Simulation summary

Formula & Space group & Case & Theory & Remark & Result \\
\hline
amorphous In-Ga oxide (In:Ga = 1:1) & - & Ga atom (bonded to 4 O and 1 H; to 5 O without the defect; 2.07 Å from the defect) at an O vacancy holding one H (charge +1; as H on metal; the missing O was bonded to 2 In and 2 Ga; nearest metals Ga at 2.1 Å, In at 2.2 Å, Ga at 2.4 Å, In at 2.9 Å and In at 3.4 Å) & HSE06 on r²SCAN geometries & such values missed their lab check; a learned potential made the glass; the structure isn't a minimum in HSE06 & NQCC C_Q for Ga-71 18.1 MHz \\
Al3Ti & I4/mmm & randomly placed Cl atoms on Al sites, D022 structure, 6.2 per 100 lattice sites, or 8% of the Al sites & r²SCAN on PBEsol geometries & - & N(E_F) 0.40 states/(eV atom) \\
Ta₂AlC (tantalum aluminum carbide) & P6₃/mmc, No. 194 & silver diffusion via vacancies, on Al's site, paired with a vacancy of Al & PBEsol on r²SCAN geometries & not checked against measurements; activation energies built on it missed their lab check & migration barrier within the (001) plane 0.69 eV; E_saddle,max (solute hops) − E_min (solute–vacancy pair) 0.62 eV \\
ligand redistribution ReF₆(g) + AlI₃(g) → ReF₅I(g) + AlFI₂(g) & - & - & transition-state theory with Eckart tunneling on r²SCAN-D4//ωB97X-D3(BJ) & not checked against measurements; overstated, as the saddle lies below the reactants; strong spin-orbit coupling is left out & log₁₀ of the second-order rate constant (cm³ molecule⁻¹ s⁻¹) in the infinite-pressure limit at 100 °C -15.3; log₁₀ of the second-order rate constant (cm³ molecule⁻¹ s⁻¹) in the infinite-pressure limit at 200 °C -15.4; log₁₀ of the second-order rate constant (cm³ molecule⁻¹ s⁻¹) in the infinite-pressure limit at 300 °C -15.4; log₁₀ of the second-order rate constant (cm³ molecule⁻¹ s⁻¹) in the infinite-pressure limit at 400 °C -15.4 \\
one adsorbed C atom on an Au(100) substrate & - & - & r²SCAN+rVV10 & this method missed its lab check on barriers & E_a for hopping along the fast-diffusion direction 0.607 eV \\
wurtzite AlN & P63mc & Ga on Al's site next to Li on Al's site, charge -1, spin 1/2, about Cs symmetry, nucleus: N with 3 Al at 1.82 to 1.84 Å and 1 Li at 1.95 Å, 3.36 Å from the atom with the most spin & HSE06 hybrid DFT & - & ¹⁴N principal hyperfine coupling constant (smallest in magnitude) 0.35 MHz; ¹⁴N A-tensor eigenvalue of intermediate magnitude 0.36 MHz; A(¹⁴N) principal value (largest in magnitude) 4.05 MHz; core contribution to A_iso(¹⁴N) -1.10 MHz \\
Si-substituted cubic BN (F-43m) ([Si] = 5.3×10²¹ cm⁻³, 6.25% of N sites) & - & periodic array of neutral dopants, at the undoped r2SCAN lattice, a competing form, site symmetry 3m & r2SCAN meta-GGA & not checked against measurements & energy relative to the preferred configuration with -43m site symmetry 0.00 eV; mean NN distance d_NN of Si 1.809 Å; shortest distance from Si to an atom in its first coordination shell 1.784 Å; largest first-shell Si–neighbor separation 1.885 Å; Si off-center displacement 0.04 Å; magnetic moment per dopant atom 1 μB \\
bare Ru(0001) & - & band of the skeletal bend at N bonded to two C and two Ru (mixed with the antisymmetric Ru-N stretch of N bonded to two C and two Ru; the 2nd highest in wavenumber of 3 such; one mode per cell) at the reacting site before the step NMe2* → NMe* + CH3* (earlier: NMe2 is adsorbed alone), 1.0 nm² cell & r²SCAN+rVV10 & such values missed their lab check in r2SCAN+rVV10 & band position (harmonic approximation) 414 cm⁻¹; harmonic wavenumber with deuterium substituted for hydrogen 374 cm⁻¹ \\
clean, distorted cubic TaN(100) surface & - & O atom (bonded to C; one of 2 alike) of intact adsorbed W(CO)6, coverage 0.65 per nm² & r²SCAN on r²SCAN+rVV10 geometries & the thin slab distorts; the surface is metastable, as it has a lower form; a lower magnetic state wasn't used & Bader atomic charge q(O) in the electronic ground state -1.14 e \\
initially bare β-Si3N4(10-10), then modified (added HF: 0.8 per nm²) & - & recoil ejection of SiF from the surface, kick along the outward normal to the group SiF as a whole, which has 3 Si-N bonds to the surface and whose Si lies 1.58 Å below the highest atom, 1.32 nm² cell at 0 K, one trajectory after a recoil of 15.37 eV & r²SCAN molecular dynamics & - & maximum pull-back force F_max(SiF) 10.3 eV/Å; distance risen by the SiF when the restoring force peaks 0.86 Å; ejection angle from the surface normal as the SiF clears the surface 11 degrees; tangential translational energy of the SiF fragment as it breaks free of the surface 0.04 eV; internal kinetic energy of SiF at the moment of escape 0.09 eV; E_k(slab) when the SiF gets clear of the surface 1.42 eV \\
NO adsorbed on Si/Ti-terminated Ti5Si3(0001) & - & - & rev-vdW-DF2 & this method missed its lab check; the program warned about an electronic state & E_ads (negative if bound) -4.75 eV; energy of formation from NH₃(g), H₂O(g) and H₂(g) -0.54 eV \\
hydroxylated α-Al₂O₃(0001) (15.3 bridging OH/nm²) & - & C atom (bonded to 3 H and N; one of 4 alike) of intact adsorbed Zr(NEtMe)4, coverage 0.73 per nm² & r²SCAN ΔSCF on r²SCAN+rVV10 geometries & not checked against measurements & C 1s core-level shift (CLS) vs. gas-phase Zr(NEtMe)4 C bonded to 3 H and N, mean of 4 alike atoms -1.06 eV; initial-state part of the C 1s shift (relative to C bonded to 3 H and N in gaseous Zr(NEtMe)4, a mean over 4 such atoms) -0.21 eV; final-state (screening) part of the C 1s shift (relative to C bonded to 3 H and N in gaseous Zr(NEtMe)4, a mean over 4 such atoms) -0.85 eV \\
a parallel bilayer of WSi2N4 sliding from AbBcBbA BcCaCcB to AbBcBbA CaAbAaC stacking & - & at +4% biaxial strain, sites lettered from the bottom, anions in capitals & rev-vdW-DF2 & not checked against measurements; this method probably binds layers somewhat too strongly & E_b 23.72 meV Å⁻²; interlayer sliding barrier 16.21 meV per unit cell; interlayer sliding barrier per unit area 2.045 meV Å⁻² \\
amorphous 1:3:6 indium-gallium-zinc oxide & - & O atom (neighbours Ga at 1.81 Å (which has 4 O), Zn at 1.90 Å (4 O), Zn at 1.97 Å (4 O); 2.46 Å from the defect) at an O vacancy (charge 0; the missing O was bonded to 2 Ga and 2 Zn; nearest metals Ga at 1.5 Å, Zn at 1.6 Å, Zn at 2.3 Å, Ga at 2.7 Å and Ga at 3.5 Å) & LAK ΔSCF on r²SCAN geometries & not checked against measurements; a learned potential made the glass & XPS chemical shift ΔE_b of the O 1s level relative to its mean in the defect-free film 0.02 eV \\
adsorbed CH₃C(CH₂)OH on Al/Ru-terminated RuAl(110) & - & - & r²SCAN+rVV10//rev-vdW-DF2 & the same calculation in rev-vdW-DF2 missed its lab check; the slab's lower magnetic state isn't used & E_ads (negative if bound) -1.58 eV; energy of formation from CH₄(g), H₂O(g) and H₂(g) 2.14 eV \\
monoclinic HfO2 & P21/c & Ta on Hf's site next to interstitial N, charge -3, spin 1/2, about C1 symmetry, nucleus: O with 1 Ta at 2.00 Å and 2 Hf at 2.03 Å, 2.0 Å from the atom with the most spin & HSE06 hybrid DFT & - & oxygen-17 hyperfine interaction tensor eigenvalue closest to zero 3.16 MHz; ¹⁷O A-tensor eigenvalue of intermediate magnitude 3.53 MHz; largest-magnitude principal value of the ¹⁷O hyperfine tensor -7.76 MHz; core-polarisation term of the isotropic ¹⁷O HFCC 1.47 MHz \\